DFT results

Task: estimate the DFT (r2SCAN) result for an In atom (bonded to 6 O; 2.47 Å from the defect) at an O vacancy (charge +2; the missing O was bonded to 4 In; nearest metals In at 2.0 Å, In at 2.3 Å, In at 2.5 Å, In at 2.6 Å and In at 3.1 Å) in In-Ga-Zn oxide (amorphous, 4:1:1 metal atomic ratio) (remark: not checked against measurements; a learned potential made the glass; includes a lasting rearrangement of the glass; without the cell's charged background, about 0.2 eV higher per unit of positive charge; with the core hole its sign may differ).
Answer: ΔE_B(In 1s, initial state) with respect to the pristine-film In average 0.52 eV and initial-state chemical shift of the In 1s XPS binding energy from the same atom's defect-free value 0.38 eV

Task: estimate the r2SCAN+rVV10 result for a surface Ir atom (bonded to 9 Ir, and to Cl of the adsorbate; 1.2 Å below the adsorbate-free surface's top heavy atom; one of 2 alike) beside intact adsorbed SnCl4 on Ir(111) with one fcc-bound O atom per four top-layer Ir atoms (2×2 periodicity) (adsorbate coverage of 0.98 per nm²) (remark: at best metastable, as a reacted form is lower).
Answer: smallest bond length d(Ir–Ir) 2.71 Å, longest Ir-Ir bond distance 2.76 Å and r(Ir_surf–Cl_ads) 2.38 Å

Q: What does DFT (r2SCAN) give for the interstitial-interstitial H–O complex in ruthenium aluminide [Pm-3m, No. 221] (CsCl structure, 108-atom host supercell) (remark: not checked against measurements; only an order of magnitude, with no vibrational entropy)?
A: The common logarithm of the equilibrium pair formation constant at 100 °C (pairs over the product of unbound solutes, each normalised per host atom, at infinite dilution) is 0.8 and the common logarithm of the equilibrium pair formation constant at 400 °C (pairs over the product of unbound solutes, each normalised per host atom, at infinite dilution) is 0.6.

Q: What does r2SCAN on HSE06 geometries give for Ca_Y in cubic yttrium oxide (charge 0, spin 1/2, on the Y site with 6 O at a mean 2.28 Å, about C1 symmetry, nucleus: O with 4 Y at 2.25 to 2.33 Å, 2.84 Å from the atom with the most spin) (remark: a lower, rearranged state exists; the sign means little, as η is near 1)?
A: The C_Q(¹⁷O) is 1.05 MHz.

Q: What does hybrid DFT (HSE06) give for an O vacancy near the interface of orthorhombic Hf0.5Zr0.5O2(100) on amorphous Al2O3 (1.3 Å into the amorphous Al2O3 from interface 1, at a site bonded to 3 Al) (remark: one site in one model; includes a wider rearrangement of the stack; not converged with the cell's size; a lower structure may be missing; this method missed its lab check)?
A: The E_t − E_V (+2/0, o-Hf0.5Zr0.5O2) is 3.87 eV, the (+2/0) thermodynamic charge transition level referenced to the conduction-band minimum of orthorhombic Hf0.5Zr0.5O2, positive downward is 1.70 eV, the +2/0 trap level above the valence band edge of amorphous Al2O3 is 3.49 eV and the thermodynamic transition level (+2/0), energy below the conduction band minimum of amorphous Al2O3 is 1.95 eV.

Q: What does DD-PBE0 on HSE06 geometries give for the (Lu_Hf + Ti_Hf) complex in monoclinic hafnium oxide (charge +1, spin 1, about C1 symmetry, nucleus: Ti with 7 O at 1.82 to 2.22 Å, part of the defect, 2.08 Å from the atom with the most spin) (remark: not checked against measurements)?
A: The ⁴⁷Ti quadrupolar coupling constant is 24.9 MHz.

Q: What does RPBE give for W diffusion along the Σ11 (113)[1-10] symmetric tilt grain boundary in bcc Mo (remark: the same calculation in r2SCAN missed its lab check)?
A: The W interstitial(cy) migration barrier along [1-10] is 1.10 eV and the W interstitial(cy) migration barrier along [33-2] is 1.33 eV.

Q: What does RPBE on r2SCAN geometries give for Mg diffusing interstitially in ditantalum nitride [P-31m, No. 162] (remark: not checked against measurements)?
A: The migration barrier within the (001) plane is 1.07 eV, the 3D migration barrier is 1.18 eV and the dissolution energy of Mg at the rate-limiting saddle point (reference: bulk magnesium) is 9.05 eV.

Q: What does r2SCAN+rVV10 give for As_i in Bi3SbTe6 [R-3m, No. 166] (ordered phase of the alloy)?
A: The As–Te nearest-neighbour bond length for charge +3 is 2.87 Å, the As–Te nearest-neighbour bond length for charge +1 is 2.62 Å and the As–Te nearest-neighbour bond length for charge -1 is 2.54 Å.

Q: What does DFT (r2SCAN) give for the (Cl_Se + In_Zn) complex in cubic zinc selenide (charge 0, Cs symmetry, atom: the defect's Cl, with 2 Zn and 1 In as neighbours) (remark: the structure may be metastable in r2SCAN)?
A: The Einstein frequency along the stiffest axis (all other atoms fixed) is 238 cm-1, the ν̃_E (intermediate-stiffness axis, all other atoms fixed) is 183 cm-1 and the ν̃_E (softest axis, all other atoms fixed) is 88 cm-1.

Q: What does r2SCAN+rVV10 on rev-vdW-DF2 geometries give for an ordered monolayer of the thiol C6H5F9S (R-SH → RS* + ½ H2, R = 1H,1H,2H,2H-perfluorohexyl) on clean gold (111) surface (surface density 2.29 molecules per nm², 1 in each cell) (remark: not checked against measurements; without the herringbone reconstruction)?
A: The substrate work function before coating is 5.29 eV.

Q: What does PBEsol on HSE06 geometries give for the (B_Si + Ge_Si) complex in 4H-silicon carbide (4H polytype, charge 0, spin 1/2, on the hexagonal site of Si and the hexagonal site of Si, about C1 symmetry, nucleus: Ge with 4 C at 1.96 to 1.98 Å, part of the defect, 3.66 Å from the atom with the most spin)?
A: The ⁷³Ge quadrupolar coupling constant is -4.61 MHz and the Voronoi spin population of the atom is 0.000 electrons.